Calculations on an O atom (bonded to 2 Ga and 1 Zn; 2.93 Å from the defect) at an O vacancy (charge 0; the missing O was bonded to 3 Ga; nearest metals Ga at 1.4 Å, Ga at 1.9 Å, Ga at 2.7 Å, Zn at 3.2 Å and Ga at 3.5 Å) in Ga-Zn-O in the amorphous phase (Ga:Zn at. ratio 2:1) with HSE06 on r2SCAN geometries (remark: such values missed their lab check; a learned potential made the glass) yield a nuclear quadrupole coupling constant C_Q of ¹⁷O of 4.94 MHz.

Calculations on a suspended (001)-oriented film, 0.71 nm in thickness, of Si2 Ti1 (Cmcm, No. 63) (4 atomic layers thick, [100] transport direction, T = 300 K) with PBEsol on rescaled r2SCAN geometries (remark: not checked against measurements) yield a ballistic conductance per unit width of 4.86 G₀/nm, a Sharvin conductance per unit area of 0.532 ×10¹⁵ S/m², a ballistic conductance per unit area relative to bulk of 1.40 and a ratio of electrical conductivity to that of the bulk for a common constant relaxation time of 1.19.

With HSE06 on r2SCAN geometries, we obtain for AlP (F-43m) with Ge on 6.25% of the Al sites (1.5×10²¹ cm⁻³) (periodic array of neutral dopants, at the undoped r2SCAN lattice, no spin-orbit coupling) (remark: this method missed its lab check) a computed Δ(E_C − E_V) of the pristine host with the same density n of jellium-compensated electrons of -0.074 eV, an optical mass of the pristine host at the same free-electron density with compensating jellium of 0.433 m_0 and an unscreened plasma energy ħω_p of the undoped host at the same electron density in jellium of 2.20 eV.

Calculations on vacancy-mediated Sb diffusion in Al1 C1 Ta2 (P63/mmc, No. 194) (occupying the Al lattice site, associated with a missing Al atom) with PBEsol on r2SCAN geometries (remark: the same calculation in r2SCAN missed its lab check; diffusion in real samples may be far faster) yield an E_a for diffusion, equilibrium c_v, vs. bulk Al of 3.30 eV.

Calculations on an In atom (bonded to 6 O at 2.07 to 2.63 Å) in In-Zn-O in the amorphous phase (In:Zn at. ratio 5:1) (pristine, quenched model 4) with HSE06 on r2SCAN geometries (remark: such values missed their lab check, which had only other elements; a learned potential made the glass) yield a nuclear quadrupole interaction constant C_Q(¹¹⁵In) of -339 MHz.

Calculations on the reaction Al(CH3)2* → AlCH3* + CH3* (decomposition of an adsorbed fragment; the group's CH3 moves to a surface In atom that is three or more bonds from its site, and its Al atom bonds to a surface N atom that is two bonds from its site) at two bonded surface atoms (In-H and N-Al(CH3)2) on otherwise clean (10-10)-oriented InN surface (surface supercell of 1.61 nm²) with r2SCAN+rVV10 (remark: not checked against measurements; the initial surface has a lower form) yield a reaction energy of -0.40 eV and a ΔE_rxn, product at the best site found of -0.62 eV.

Calculations on the Mg(Al)-Mg(Al) complex in sapphire (Al2O3) (charge -1, spin 1/2, about C1 symmetry, nucleus: Al with 6 O at 1.83 to 2.01 Å, 1.83 Å from the atom with the most spin) with DD-PBE0 on HSE06 geometries (remark: the isotropic part lacks core polarization) yield an isotropic ²⁷Al HFCC of -25.5 MHz and a ²⁷Al anisotropic hyperfine constant b (A∥ = a + 2b) of 1.21 MHz.

With RPBE//rev-vdW-DF2, we obtain for Al(Me-amd) adsorbed on Cu(111) (Me-amd: N,N'-dimethylacetamidinate) (remark: the same calculation in rev-vdW-DF2 missed its lab check) a reaction energy to form it from solid aluminum and gaseous CH4, NH3 and H2 of 4.10 eV.

Calculations on a vanadium-on-Ti substitution in tetragonal SrTiO3 (I4/mcm, No. 140) (charge 0, spin 1/2, about C1 symmetry, nucleus: V with 6 O at 1.75 to 2.02 Å, part of the defect and with the most spin) with DD-PBE0 on HSE06 geometries (remark: transition-metal guests' couplings missed their lab check; some of the distortion may be the host's own; the orbital term is left out, and may be large) yield an A_iso(⁵¹V) of -122 MHz and a ⁵¹V anisotropic hyperfine coupling constant b (A_∥ = A_iso + 2b) of -104 MHz.

Calculations on dissociation of adsorbed C2H6 into 2 adsorbed CH3 on Rh(100) with rev-vdW-DF2 yield a carbon–carbon distance in the transition structure (bond being broken) of 1.90 Å, an abs(ν_imag) at the TS, rigid slab of 593 cm-1, a net Bader charge of the adsorbate at the transition state of -0.04 e and a ZPE difference between transition state and initial state of -0.17 eV.

With r2SCAN, we obtain for Ru in place of Si at the coincidence heterointerface of tetragonal MoSi2(110) and Si-terminated zinc-blende (3C) SiC(111) (A = 0.71 nm² per solute, coincidence lattice of 4:9 surface meshes, azimuthal rotation 0.1°, SiC strained by -2% and -2.3%) (remark: this method missed its lab check; an idealized interface, with no sites tried inside the SiC; may not be fully relaxed) a Rice-Wang embrittlement energy per solute atom, signed negative for embrittlers and positive for cohesion enhancers, solute ending up on the MoSi2 fracture surface of -0.07 eV and a solute-induced change in the work of separation per unit area, with the solute left on the MoSi2 fracture surface of -0.02 J/m^2.

With RPBE on rescaled rev-vdW-DF2 geometries, we obtain for upward diffusion of subsurface boron at the Co/Si-terminated (100) facet of CoSi (B areal density 1.3 nm⁻², from the energetically preferred site 2.15–4.3 Å below the surface to that in the top 2.15 Å) (remark: not checked against measurements; metastable, as a structure with a displaced host atom lies lower; the saddle leads to a state with a displaced host atom; not the effective barrier, as the route passes a lower minimum that would trap the atom) an energy of the saddle point relative to the starting site, without zero-point energy of 0.13 eV.

Calculations on F on O's site next to N on O's site in ZrSiO4 (I41/amd) (charge -1, spin 1/2, about Cs symmetry) with DD-PBE0 on HSE06 geometries (remark: this charge is never the stable one) yield a total spin population on the F atoms of 0.04 electrons, a total spin population on the N atoms of 0.00 electrons, a total spin population on the O atoms of 0.18 electrons, a total spin population on the Si atoms of 0.02 electrons and a total spin population on the Zr atoms of 0.76 electrons.

Calculations on an O atom (bonded to 1 In and 3 Zn; 2.67 Å from the defect) at an O vacancy (charge +2; the missing O was bonded to 2 In and 1 Zn; nearest metals In at 2.1 Å, Zn at 2.2 Å, In at 2.3 Å, Zn at 2.6 Å and Zn at 3.2 Å) in amorphous In-Zn oxide (In:Zn = 1:2) with HSE06 on r2SCAN geometries (remark: such values missed their lab check; a learned potential made the glass) yield a nuclear quadrupole coupling constant C_Q of ¹⁷O of -2.97 MHz.

Calculations on Fe on Ga's site next to Li on Ga's site in beta-Ga2O3 (C2/m) (in its lowest form at each charge) with HSE06 (remark: not checked against measurements) yield a V_rel (q = 0) of -0.2 Å^3.

With r2SCAN+rVV10, we obtain for the reaction WF6 → WF5* + F* (dissociative adsorption) on bare Ir(111) (1.02 nm² cell) (remark: this method missed its lab check on barriers; the saddle may be that of another motion) an E_a from the adsorbed state of 0.53 eV, a ΔE_TS with reactants at infinite separation as reference of 0.07 eV, a reverse activation energy of 0.14 eV and an overall energy barrier (largest rise from any state to a later one) of 0.53 eV.

With HSE06, we obtain for N on O's site near the interface of SiO2 on the polar faces of Al0.25Ga0.75N (1.3 Å into the amorphous SiO2 from interface 1, the metal face, (0001), of Al0.25Ga0.75N against SiO2, at a site bonded to 1 Ga + 2 Si) (remark: one site in one model; this method missed its lab check; includes rebonding) a mass-weighted structural difference between the equilibrium geometries in charge states +1 and 0 of 4.8 amu^½ Å.

With LAK on r2SCAN geometries, we obtain for an O atom (bonded to 1 In and 2 Ga; 2.89 Å from the defect) at interstitial H (charge -1; as H on metal; nearest metals In at 1.9 Å, In at 2.1 Å, Ga at 2.8 Å, In at 3.0 Å and Ga at 3.0 Å) in amorphous oxide with a metal composition of In:Ga:Zn = 1:4:1 (remark: such values missed their lab check; a learned potential made the glass; usually not the lowest form at this charge) a nuclear quadrupole coupling constant C_Q of ¹⁷O of 4.73 MHz.

With harmonic transition-state theory on RPBE//rev-vdW-DF2, we obtain for the splitting of adsorbed Al(C2H5)2Cp into adsorbed Al(C2H5)Cp and adsorbed C2H5 on Al/Co-terminated CoAl(110) (remark: an adsorbate's ring lies on the surface, and has nearly left its metal; the program warned about an electronic state) a log10(k_f/s⁻¹) at 200 °C of 12.5, a log10(k_f/s⁻¹) at 300 °C of 12.5, a log10(k_f/s⁻¹) at 400 °C of 12.6 and a log10 of the reverse rate constant in s⁻¹ at 300 °C, per site at unit coverages of 8.3.

With r2SCAN, we obtain for a vanadium-on-Al substitution in Al1 Ru1 (Pm-3m, No. 221) (chemical-potential range limited by precipitation of the pure elements or by vacancies forming spontaneously, without other compounds as competing phases) (remark: not checked against measurements) a dissolution energy of V from bulk V (Ru-rich) of -1.57 eV and a dissolution energy of V from bulk V (Al-rich) of -0.15 eV.

Calculations on the reaction Cu(hfac)(vtms)* → Cu(CF3C(O)CC(CF3)O)(vtms)* + H* on Al-terminated θ-CuAl2(001) precovered with 21.9 Cu per nm² (1.83 nm² cell, hfac: hexafluoroacetylacetonate, vtms: vinyltrimethylsilane, SiC5H12) with harmonic transition-state theory on r2SCAN+rVV10//rev-vdW-DF2 (remark: the same calculation in rev-vdW-DF2 missed its lab check on clean surfaces' barriers; the surface itself rearranges; counts from the reactant's rearranged layer; the top may be too high, as its layer is in a higher form than the reactant's; the layer is metastable; may be too fast, as any rise to the separated fragments isn't counted) yield a log10 of the reaction probability per incident gas molecule at 300 °C of 0.0.

Calculations on an In atom (bonded to 6 O; 2.99 Å from the defect) at interstitial H (charge -1; as a hydroxyl; nearest metals In at 2.6 Å, In at 2.6 Å, In at 3.0 Å, In at 3.0 Å and Ga at 3.2 Å) in In-Ga-O in the amorphous phase (In:Ga at. ratio 3:1) with r2SCAN (remark: not checked against measurements; a learned potential made the glass; it may ionize in a larger cell; metals trap two of the electrons, and in HSE06 such forms are almost never as stable as charge +1; includes a lasting rearrangement of the glass; without the cell's charged background, about 0.2 eV higher per unit of positive charge; with the core hole its sign may differ) yield an initial-state indium 1s core-electron binding energy minus its mean value in the film without defects of 0.11 eV and an In 1s binding energy shift without final-state effects, relative to the same atom in the absence of the defect of 0.10 eV.

Calculations on a surface Zn atom (bonded to 4 O, and to Cl of the adsorbate; 1.2 Å below the adsorbate-free surface's top heavy atom) beside reacted TaCl5 (split into Cl4Ta (on O and Zn) and Cl (on Zn)) on hydroxyl-covered wurtzite-type ZnO(0001) bearing 5.6 bridge-bonded OH groups per square nanometer (surface coverage 0.92 nm⁻²) with r2SCAN on r2SCAN+rVV10 geometries (remark: the slab has an unscreened polarization field; other products may be lower) yield a ground-state partial charge on Zn from Bader analysis of 1.30 e and a QTAIM charge of Zn in the presence of the core hole, including the hole's charge of 1.87 e.

Calculations on Mo(N(CH3)2)4(ads) → Mo(CH3NCH2)(N(CH3)2)3(ads) + H(ads) on the Mo(110) surface precovered with 9.1 NH per nm² (A = 1.75 nm²) with rev-vdW-DF2 (remark: this method missed its lab check on clean surfaces' barriers; the layer has a lower arrangement that the search missed; the layer rearranges into a higher form than its reference, and a lower one may exist) yield an E_a,app (from the gas-phase reactant) of -0.81 eV and a coverage-induced shift of the transition-state energy from its clean-surface value, both relative to the gas phase of 2.80 eV.